Relaxed structures from a DFT study of Rh(EtCp)(cod) adsorbed on Rh(211) precovered with 7.3 CO per nm²

They can include metastable forms and reference structures, such as a clean host or a free molecule. Learned potentials proposed many of the starting structures, and made any amorphous part.

A slab (C28H21O13Rh121), relaxed in rev-vdW-DF2 with the first 60 atoms held:
183
Lattice="13.4753 0 0 -2.6951 13.2031 0 0 0 30" pbc="T T F"
Rh 6.738 0 6
Rh -0.27 1.32 6
Rh 6.199 2.641 6
Rh -0.808 3.961 6
Rh 5.66 5.281 6
Rh -1.347 6.601 6
Rh 5.121 7.922 6
Rh -1.887 9.242 6
Rh 4.582 10.562 6
Rh -2.426 11.883 6
Rh 2.156 0.44 6.778
Rh 8.624 1.76 6.778
Rh 1.617 3.081 6.778
Rh 8.085 4.401 6.778
Rh 1.078 5.721 6.778
Rh 7.546 7.042 6.778
Rh 0.539 8.362 6.778
Rh 7.007 9.682 6.778
Rh 0 11.002 6.778
Rh 6.468 12.323 6.778
Rh 11.05 0.88 7.556
Rh 4.043 2.2 7.556
Rh 10.511 3.521 7.556
Rh 3.504 4.841 7.556
Rh 9.972 6.161 7.556
Rh 2.965 7.482 7.556
Rh 9.433 8.802 7.556
Rh 2.426 10.122 7.556
Rh 8.894 11.443 7.556
Rh 1.887 12.763 7.556
Rh 0 0 8.334
Rh 6.468 1.32 8.334
Rh -0.539 2.641 8.334
Rh 5.929 3.961 8.334
Rh -1.078 5.281 8.334
Rh 5.39 6.601 8.334
Rh -1.617 7.922 8.334
Rh 4.851 9.242 8.334
Rh -2.156 10.562 8.334
Rh 4.312 11.883 8.334
Rh 8.894 0.44 9.112
Rh 1.887 1.76 9.112
Rh 8.355 3.081 9.112
Rh 1.347 4.401 9.112
Rh 7.816 5.721 9.112
Rh 0.808 7.042 9.112
Rh 7.277 8.362 9.112
Rh 0.27 9.682 9.112
Rh 6.738 11.002 9.112
Rh -0.269 12.323 9.112
Rh 4.312 0.88 9.89
Rh 10.78 2.2 9.89
Rh 3.773 3.521 9.89
Rh 10.241 4.841 9.89
Rh 3.234 6.161 9.89
Rh 9.702 7.482 9.89
Rh 2.695 8.802 9.89
Rh 9.163 10.122 9.89
Rh 2.156 11.443 9.89
Rh 8.624 12.763 9.89
Rh -0.269 1.321 10.626
Rh 12.662 3.957 10.625
Rh 12.119 6.601 10.648
Rh 11.582 9.25 10.649
Rh 4.571 10.561 10.648
Rh 11.039 11.873 10.65
Rh 6.188 2.644 10.66
Rh 5.641 5.283 10.666
Rh 5.107 7.922 10.652
Rh 4.031 13.197 10.659
Rh 2.14 0.421 11.395
Rh 8.598 1.754 11.411
Rh 1.607 3.086 11.408
Rh 8.061 4.405 11.405
Rh 1.052 5.725 11.425
Rh 7.519 7.035 11.411
Rh 0.503 8.347 11.433
Rh 6.972 9.674 11.407
Rh -0.023 10.987 11.423
Rh 6.445 12.324 11.421
Rh 8.89 11.441 12.149
Rh 11.046 0.902 12.165
Rh 4.058 2.207 12.205
Rh 10.49 3.541 12.181
Rh 3.501 4.846 12.217
Rh 9.965 6.165 12.188
Rh 2.943 7.472 12.211
Rh 9.46 8.77 12.181
Rh 2.392 10.111 12.2
Rh 1.881 12.761 12.2
Rh 4.772 9.227 12.942
Rh 6.427 1.303 13.048
Rh 12.92 2.662 12.955
Rh 12.387 5.251 13.037
Rh 0.029 0.044 13.067
Rh 5.899 3.974 13.067
Rh 5.345 6.628 13.098
Rh 11.856 7.893 13.057
Rh 4.274 11.857 13.075
Rh -2.146 10.584 13.178
Rh 1.869 1.776 13.722
Rh -0.269 12.343 13.684
Rh 8.327 3.082 13.796
Rh 1.29 4.377 13.793
Rh 7.808 5.768 13.813
Rh 0.742 6.992 13.76
Rh 7.24 8.384 13.812
Rh 0.192 9.621 13.789
Rh 6.677 10.956 13.819
Rh 8.857 0.424 13.878
Rh 9.102 10.144 14.408
Rh 8.631 12.754 14.448
Rh 10.793 2.233 14.469
Rh 10.241 4.799 14.494
Rh 9.732 7.54 14.512
Rh 4.273 0.876 14.572
Rh 3.77 3.524 14.615
Rh 3.172 6.154 14.597
Rh 2.651 8.798 14.583
Rh 2.092 11.396 14.551
C 7.412 1.508 14.88
C 6.993 4.228 14.89
C 6.345 6.967 14.927
C 5.246 11.889 14.914
C 13.079 0.311 15.002
C 1.771 2.996 15.321
Rh 11.986 6.569 15.426
C 7.11 9.73 15.404
C -1.786 10.769 15.397
C 10.088 0.724 15.625
H -1.419 11.782 15.617
C -0.837 9.666 15.654
H 12.305 3.058 15.931
H 0.401 4.83 15.946
C 1.233 12.623 15.913
O 0.097 0.588 16.04
O 7.078 1.446 16.013
O 6.701 4.174 16.04
C 10.371 10.409 16.001
O 4.902 11.856 16.044
C 4.371 2.169 16.096
C 3.796 4.94 16.094
O 6.017 6.887 16.062
C 2.729 7.455 16.067
C 2.635 10.175 16.07
C -1.637 8.531 16.224
C 10.411 8.948 16.166
H 0.047 9.928 16.253
O 1.514 2.858 16.47
H 8.896 4.417 16.632
C 9.966 4.675 16.612
C -0.484 4.955 16.578
H 9.326 6.671 16.576
O 6.904 9.653 16.562
O 9.887 0.577 16.787
C 12.276 3.667 16.871
C 10.223 6.088 16.866
H 9.714 8.578 16.922
H 9.408 12.168 16.887
O 0.717 12.51 16.965
O 4.527 2.19 17.247
O 3.972 4.973 17.244
O 2.521 7.419 17.223
O 2.767 10.242 17.229
C 9.778 11.176 17.179
H 10.413 2.7 17.343
H 0.434 6.731 17.299
H -1.313 8.325 17.253
C 10.834 3.711 17.376
C -0.464 6.115 17.356
H 8.901 10.619 17.54
H -0.573 3.09 17.575
H -1.808 11.945 17.995
C 10.678 6.524 18.264
C 10.806 11.339 18.31
H 10.81 3.995 18.444
H 10.455 7.592 18.393
C 12.161 6.283 18.594
H 11.181 10.362 18.655
H 10.023 6.004 18.986
H 12.286 5.383 19.219
H -0.927 7.118 19.197
H 10.335 11.84 19.167
